Computed values

According to r²SCAN, Ta2Ru5AlB2 [P4/mbm] has an elastic constant (C11) of 497 GPa, an elastic constant (C12) of 193 GPa, an elastic constant (C13) of 172 GPa, an elastic constant (C33) of 511 GPa, an elastic constant (C44) of 154 GPa and an elastic constant (C66) of 177 GPa.
According to r²SCAN, the iron palladium selenide FePd2Se2 [Ibam, orthorhombic] has an electrons per atom (filled shells, Fe 3d) of 6.6, a band centre from the Fermi level (filled shells, Fe 3d) of -3.06 eV, an electrons per atom (filled shells, Pd 4d) of 9.2, a band centre from the Fermi level (filled shells, Pd 4d) of -2.74 eV, an electrons per atom (filled shells, Se 4p) of 4.4 and a band centre from the Fermi level (filled shells, Se 4p) of -4.61 eV.